CaRuF6 in C2/m was studied in r2SCAN+rVV10, where its effective valence band density of states (300 K) equals 2.4e+21 cm⁻³ and its separation of the two highest valence bands in the VBM spin channel equals 0.71 eV.